{"compound": "Sc₂IrAgAl₄", "space_group": "Amm2", "method": "MACE-MPA-0 (machine-learned potential)", "softest optical mode frequency at q = 0 (negative if unstable) [cm-1]": 96.01}
{"compound": "MnCu₄ZnGaSn", "space_group": "P4/mmm", "method": "MACE-MPA-0 (machine-learned potential)", "softest optical mode frequency at q = 0 (negative if unstable) [cm-1]": -62.73}
{"compound": "CuSnSb₂", "space_group": "I-42d", "method": "PBEsol", "softest optical mode frequency at q = 0 (negative if unstable) [cm-1]": 45.68}
{"compound": "Ba₂Co₃P₃", "space_group": "Immm", "method": "MACE-MPA-0 (machine-learned potential)", "softest optical mode frequency at q = 0 (negative if unstable) [cm-1]": 25.43}
{"compound": "Pb₃SSe₂", "space_group": "P-3m1", "system": "+0.75% biaxial strain in the (0001) plane", "method": "r2SCAN", "softest optical mode frequency at q = 0 (negative if unstable) [cm-1]": 18.52}
{"compound": "Nb11V", "space_group": "Cmmm", "method": "PBEsol", "softest optical mode frequency at q = 0 (negative if unstable) [cm-1]": 105.9}
{"compound": "TiVCSi", "space_group": "P-3m1", "method": "PET-OMAD-S (machine-learned potential)", "softest optical mode frequency at q = 0 (negative if unstable) [cm-1]": 128.7}
{"compound": "Ta6TiV3Ag2", "space_group": "I4mm", "method": "MACE-MPA-0 (machine-learned potential)", "remark": "doubtful: it relaxed to a cell whose proportions differ from the given one's by over 8%", "softest optical mode frequency at q = 0 (negative if unstable) [cm-1]": 53.40}
{"compound": "C16H22Br6F2As2Sn", "space_group": "P-1", "method": "PET-MAD-S 1.6+D3(BJ) (machine-learned potential)", "softest optical mode frequency at q = 0 (negative if unstable) [cm-1]": 27.79}
{"compound": "Mg₅ZnS₄Te₂", "space_group": "P3m1", "method": "PBEsol", "softest optical mode frequency at q = 0 (negative if unstable) [cm-1]": 21.08}
{"compound": "Ca₂InBi₅", "space_group": "I4/mmm", "method": "PBEsol", "softest optical mode frequency at q = 0 (negative if unstable) [cm-1]": 36.60}
{"compound": "Ag₄Cu₅", "space_group": "I4/mmm", "method": "MACE-MPA-0 (machine-learned potential)", "softest optical mode frequency at q = 0 (negative if unstable) [cm-1]": 49.42}
{"compound": "Sc₂Ir₃Sn₂", "space_group": "R3m", "method": "MACE-MPA-0 (machine-learned potential)", "softest optical mode frequency at q = 0 (negative if unstable) [cm-1]": 73.25}
{"compound": "NiPtCu6", "space_group": "P4/mmm", "method": "PET-OMat-S (machine-learned potential)", "softest optical mode frequency at q = 0 (negative if unstable) [cm-1]": 99.11}
{"compound": "YTaGa", "space_group": "P4/nmm", "method": "PET-MAD-S 1.6 (machine-learned potential)", "softest optical mode frequency at q = 0 (negative if unstable) [cm-1]": 92.50}
{"compound": "Co₂Pt₅Ir₃Si₅", "space_group": "R3m", "method": "PET-OMat-S (machine-learned potential)", "softest optical mode frequency at q = 0 (negative if unstable) [cm-1]": 15.21}
{"compound": "scheelite-type KTcO4", "space_group": "I41/a", "system": "+0.8% biaxial strain in the (001) plane", "method": "PBEsol", "softest optical mode frequency at q = 0 (negative if unstable) [cm-1]": 63.77, "one-third of the trace of the high-frequency dielectric tensor": 2.800, "orientationally averaged refractive index in the long-wavelength limit": 1.673, "ne − no": 0.046}
{"compound": "Ti₅W₄Al", "space_group": "P4/mmm", "method": "EAM (force field)", "softest optical mode frequency at q = 0 (negative if unstable) [cm-1]": 56.34}
{"compound": "Sc₃RhCu₂Ge₃", "space_group": "Amm2", "method": "SevenNet-l3i5 (machine-learned potential)", "softest optical mode frequency at q = 0 (negative if unstable) [cm-1]": 82.97}
{"compound": "Ba₄Hf₃TiO₁₂", "space_group": "Amm2", "method": "SevenNet-l3i5 (machine-learned potential)", "softest optical mode frequency at q = 0 (negative if unstable) [cm-1]": 56.44}
{"compound": "TiGe", "space_group": "Cmmm", "method": "PBEsol", "softest optical mode frequency at q = 0 (negative if unstable) [cm-1]": 82.81}
{"compound": "AgCuS", "space_group": "Cmcm", "system": "-3% biaxial strain in the (001) plane", "method": "PBEsol", "softest optical mode frequency at q = 0 (negative if unstable) [cm-1]": 35.12}
{"compound": "Pb₄PtSe₂Te₃", "space_group": "I4mm", "method": "PET-OMat-S (machine-learned potential)", "softest optical mode frequency at q = 0 (negative if unstable) [cm-1]": -37.03}
{"compound": "In₅P₄Sb", "space_group": "R3m", "method": "PET-OMat-S (machine-learned potential)", "softest optical mode frequency at q = 0 (negative if unstable) [cm-1]": 30.72}